Simulation summary

1. Ag1 Ge1 Sr1 (P6_3/mmc): r²SCAN V/N 25.7 Å^3/atom